r2SCAN meta-GGA run on HgSbAs (P3m1, trigonal) finished: ratio of the second-largest to the largest principal plasma energy = 0.84, flat-surface solar absorptance = 39 %, visible light transmission (VLT) at 10 nm film thickness = 10 %, −ε′/ε″ (633 nm) = 0.00, R at 633 nm = 58 %, polarization contrast in reflectance at 633 nm = 6 points
r2SCAN meta-GGA run on SnPd5Te2 (I4/mmm, tetragonal) finished: ratio of the second-largest to the largest principal plasma energy = 1, flat-surface solar absorptance = 40 %, visible light transmission (VLT) at 10 nm film thickness = 19 %, −ε′/ε″ (633 nm) = 0.11, R at 633 nm = 61 %, polarization contrast in reflectance at 633 nm = 5 points
r²SCAN+rVV10 run on SnGe3 (P-4m2, tetragonal) (remark: only rough, in a semimetal) finished: ratio of the second-largest to the largest principal plasma energy = 1
r2SCAN meta-GGA run on YNi3ZnAl (P2/m) finished: ratio of the second-largest to the largest principal plasma energy = 0.86, flat-surface solar absorptance = 35 %, visible light transmission (VLT) at 10 nm film thickness = 30 %, −ε′/ε″ (633 nm) = 0.44, R at 633 nm = 60 %, polarization contrast in reflectance at 633 nm = 16 points
r2SCAN meta-GGA run on Sc5Si3 (P63/mcm, hexagonal) finished: ratio of the second-largest to the largest principal plasma energy = 1, flat-surface solar absorptance = 49 %, visible light transmission (VLT) at 10 nm film thickness = 24 %, −ε′/ε″ (633 nm) = 0.00, R at 633 nm = 51 %, polarization contrast in reflectance at 633 nm = 1 points
r2SCAN meta-GGA run on PtY2Ge (Amm2, orthorhombic) finished: ratio of the second-largest to the largest principal plasma energy = 0.64, flat-surface solar absorptance = 48 %, visible light transmission (VLT) at 10 nm film thickness = 26 %, −ε′/ε″ (633 nm) = 0.00, R at 633 nm = 50 %, polarization contrast in reflectance at 633 nm = 11 points
r2SCAN meta-GGA run on Fe3VSi2 (P-3m1, trigonal) (remark: only rough, in a semimetal) finished: ratio of the second-largest to the largest principal plasma energy = 1
r²SCAN+rVV10 run on Ga2Ni6Dy3 (Im-3m, cubic) finished: ratio of the second-largest to the largest principal plasma energy = 1, flat-surface solar absorptance = 38 %, visible light transmission (VLT) at 10 nm film thickness = 21 %, −ε′/ε″ (633 nm) = 0.54, R at 633 nm = 71 %, polarization contrast in reflectance at 633 nm = 0 points
r²SCAN+rVV10 run on Ag3TeSe4 (Cmmm, orthorhombic) finished: ratio of the second-largest to the largest principal plasma energy = 0.97, flat-surface solar absorptance = 37 %, visible light transmission (VLT) at 10 nm film thickness = 19 %, −ε′/ε″ (633 nm) = 0.19, R at 633 nm = 62 %, polarization contrast in reflectance at 633 nm = 9 points
r2SCAN meta-GGA run on Ga2Ti6C (P-3m1, trigonal) finished: ratio of the second-largest to the largest principal plasma energy = 0.70, flat-surface solar absorptance = 46 %, visible light transmission (VLT) at 10 nm film thickness = 28 %, −ε′/ε″ (633 nm) = 0.00, R at 633 nm = 52 %, polarization contrast in reflectance at 633 nm = 7 points
r²SCAN+rVV10 run on InBiS2 (P21/m, monoclinic) (remark: only rough, in a semimetal) finished: ratio of the second-largest to the largest principal plasma energy = 0.95
r2SCAN meta-GGA run on BaPdGe2 (Pmmn) finished: ratio of the second-largest to the largest principal plasma energy = 0.90, flat-surface solar absorptance = 53 %, visible light transmission (VLT) at 10 nm film thickness = 37 %, −ε′/ε″ (633 nm) = 0.00, R at 633 nm = 42 %, polarization contrast in reflectance at 633 nm = 6 points
r²SCAN+rVV10 run on hexagonal Pd2Ge (P-62m, hexagonal) finished: ratio of the second-largest to the largest principal plasma energy = 0.82, flat-surface solar absorptance = 44 %, visible light transmission (VLT) at 10 nm film thickness = 17 %, −ε′/ε″ (633 nm) = 0.00, R at 633 nm = 53 %, polarization contrast in reflectance at 633 nm = 0 points
r2SCAN meta-GGA run on Pd7Se4 (P21212, orthorhombic) finished: ratio of the second-largest to the largest principal plasma energy = 0.81, flat-surface solar absorptance = 42 %, visible light transmission (VLT) at 10 nm film thickness = 31 %, −ε′/ε″ (633 nm) = 0.27, R at 633 nm = 56 %, polarization contrast in reflectance at 633 nm = 6 points
r2SCAN meta-GGA run on Pd4CaTe2 (P42/mnm, tetragonal) finished: ratio of the second-largest to the largest principal plasma energy = 0.31, flat-surface solar absorptance = 50 %, visible light transmission (VLT) at 10 nm film thickness = 29 %, −ε′/ε″ (633 nm) = 0.00, R at 633 nm = 51 %, polarization contrast in reflectance at 633 nm = 4 points
r2SCAN meta-GGA run on Hf8C3N2 (R-3m, rhombohedral) finished: ratio of the second-largest to the largest principal plasma energy = 1, flat-surface solar absorptance = 47 %, visible light transmission (VLT) at 200 nm film thickness = 0.00 %, −ε′/ε″ (555 nm) = 0.02, R at 555 nm = 51 %, polarization contrast in reflectance at 555 nm = 5 points
r2SCAN meta-GGA run on Ga3Ca2Ge (Pmm2, orthorhombic) finished: ratio of the second-largest to the largest principal plasma energy = 0.90, flat-surface solar absorptance = 56 %, visible light transmission (VLT) at 200 nm film thickness = 0.00 %, −ε′/ε″ (555 nm) = 0.00, R at 555 nm = 49 %, polarization contrast in reflectance at 555 nm = 32 points
r2SCAN meta-GGA run on YPdGa (Pnma) finished: ratio of the second-largest to the largest principal plasma energy = 0.99, flat-surface solar absorptance = 40 %, visible light transmission (VLT) at 10 nm film thickness = 37 %, −ε′/ε″ (633 nm) = 0.48, R at 633 nm = 60 %, polarization contrast in reflectance at 633 nm = 6 points
r2SCAN meta-GGA run on Ti2AlSi3 (Amm2) finished: ratio of the second-largest to the largest principal plasma energy = 0.72, flat-surface solar absorptance = 47 %, visible light transmission (VLT) at 10 nm film thickness = 21 %, −ε′/ε″ (300 nm) = 0.00, R at 300 nm = 49 %, polarization contrast in reflectance at 300 nm = 7 points
r2SCAN meta-GGA run on In3Pt2Sc3 (P-62m, hexagonal) finished: ratio of the second-largest to the largest principal plasma energy = 0.55, flat-surface solar absorptance = 38 %, visible light transmission (VLT) at 10 nm film thickness = 25 %, −ε′/ε″ (633 nm) = 0.31, R at 633 nm = 62 %, polarization contrast in reflectance at 633 nm = 6 points
r2SCAN meta-GGA run on Os3Si7 (Im-3m, cubic) finished: ratio of the second-largest to the largest principal plasma energy = 1, flat-surface solar absorptance = 52 %, visible light transmission (VLT) at 200 nm film thickness = 1 %, −ε′/ε″ (555 nm) = 0.00, R at 555 nm = 27 %, polarization contrast in reflectance at 555 nm = 0 points